{"compound": "Sc3Hf4Zr4", "space_group": "Immm", "system": "(001) surface, 17.4 Å film", "method": "DFT-PBEsol", "work function [eV]": 3.42}
{"compound": "(110)-oriented half-Heusler VRuSb surface", "system": "8.4 Å film", "method": "DFT-PBEsol", "work function [eV]": 4.38}
{"compound": "SrCaAg2", "space_group": "P4/mmm", "system": "(110) surface, 10.6 Å film", "method": "r2SCAN+D3(BJ)-ATM", "work function [eV]": 2.63}
{"compound": "(001)-oriented monoclinic RuInO₄ surface", "space_group": "No. 13", "system": "10.4 Å film", "method": "DFT-PBEsol", "remark": "not the ground state; doubtful", "work function [eV]": 5.54}
{"compound": "(001)-oriented orthorhombic TiIrGe surface", "space_group": "No. 62", "system": "3.7 Å film", "method": "hybrid DFT (HSE06)", "work function [eV]": 3.51}
{"compound": "(101̄0)-oriented C14 Laves phase KAg₂ surface", "system": "9.9 Å film", "method": "DFT-PBEsol", "work function [eV]": 2.35}
{"compound": "(010)-oriented monoclinic PdCo₃SiGe₃ surface", "space_group": "No. 8", "system": "8.9 Å film", "method": "HSE12s", "work function [eV]": 4.72}
{"compound": "(110)-oriented monoclinic V₅Pd₇ surface", "space_group": "No. 12", "system": "10.3 Å film", "method": "optB88-vdW", "work function [eV]": 4.75}
{"compound": "(110)-oriented tetragonal Mg₃AuAg₂ surface", "space_group": "No. 123", "system": "9.3 Å film", "method": "mBEEF", "work function [eV]": 4.16}
{"compound": "Au2Cu2Sn", "space_group": "P4/mbm", "system": "(100) surface, 10.4 Å film", "method": "DFT-PBEsol", "work function [eV]": 4.58}
{"compound": "(110)-oriented cubic Cs₂TcBr₆ surface", "space_group": "No. 225", "system": "7.4 Å film", "method": "optB88-vdW", "work function [eV]": 5.53}
{"compound": "(101)-oriented tetragonal NiAu₄Ag surface", "space_group": "No. 123", "system": "11.1 Å film", "method": "r2SCAN+rVV10", "work function [eV]": 5.02}
{"compound": "(100)-oriented tetragonal Nb₂RuSi₂ surface", "space_group": "No. 127", "system": "9.1 Å film", "method": "DFT (r2SCAN)", "work function [eV]": 4.34}
{"compound": "Zr4CSb2As", "system": "(11-20) film, about 7 Å thick", "method": "HSE03", "work function [eV]": 3.98}
{"compound": "YPdAuAg", "space_group": "I-4m2", "system": "(100) surface, 8.3 Å film", "method": "DFT (r2SCAN)", "work function [eV]": 3.78}
{"compound": "(010)-oriented monoclinic CoNiCu₄ surface", "space_group": "No. 8", "system": "7.4 Å film", "method": "DFT (LDA)", "work function [eV]": 4.53}